first-order saddle point along the gas-phase silylation pathway from VCl4 + SiH2Cl2 to V(SiHCl2)Cl3 + HCl, doublet path by ωB97X-D3(BJ) (remark: spin-contaminated) → length of the breaking V–Cl bond 2.43 Å, Mayer bond index of the breaking V···Cl bond 0.61, length of the breaking H–Si bond 1.94 Å, Mayer bond index of the breaking H···Si bond 0.19, forming V–Si bond length 2.79 Å, Mayer's bond order for the nascent vanadium-silicon bond 0.42
gas-phase reaction VCl4 + HI → VCl3I + HCl by ωB97X-D3(BJ) → V–Cl interatomic distance for the bond that reacts in the first reactant 2.12 Å, BO_Mayer(V–Cl) of the reacting bond in reactant 1 1.20, V partial charge in the first reactant (Hirshfeld scheme) 0.34 e, length of the hydrogen–iodine bond that reacts in the second reactant 1.61 Å, Mayer bond order of the reacting H-I bond in the second reactant 0.99